Computed values

* Pt2Cu3 (P4/mmm): PBEsol bulk modulus K 213 GPa
* La2Au2Al (P4/mbm), neutral La vacancy, 30-atom cell, from the pure elements: HSE06 (remark: doubtful: it includes the strain energy of another functional's geometry) formation enthalpy 2.9 eV
* CaRhBi (Pnma): PBEsol+DMFT theoretical E_gap 0.0 eV
* Ti3Si5C8 (Pm), neutral Ti vacancy (site 1 of 3), 32-atom cell: HISS theoretical width of the largest electronic gap close to EF 0.941 eV, theoretical energy of the lowest unoccupied state relative to the highest occupied state 0.941 eV